Simulation summary

Task: estimate the optB88-vdW result for LaSi2 in P63mc, No. 186.
Answer: electronic DOS in a window of about ±0.2 eV centered on the Fermi energy 0.592 states/eV per atom

Task: estimate the DFT (PBEsol) result for BiCdCs in P4/nmm, No. 129.
Answer: electronic DOS in a window of about ±0.2 eV centered on the Fermi energy 0.135 states/eV per atom

Q: What does DFT-LDA give for CuZr2 in C2/m, No. 12?
A: The electronic DOS in a window of about ±0.2 eV centered on the Fermi energy is 1.013 states/eV per atom.

Q: What does DFT (PBEsol) give for Al5CuPt2 in Pm, No. 6?
A: The electronic DOS in a window of about ±0.2 eV centered on the Fermi energy is 0.274 states/eV per atom, the Voigt–Reuss–Hill shear modulus is 48.46 GPa, the Young's modulus (Voigt–Reuss–Hill average) is 129.6 GPa, the Hill-averaged Poisson ratio is 0.337, the polycrystalline P-wave velocity is 4.857 km s⁻¹ and the polycrystalline transverse sound velocity is 2.409 km s⁻¹.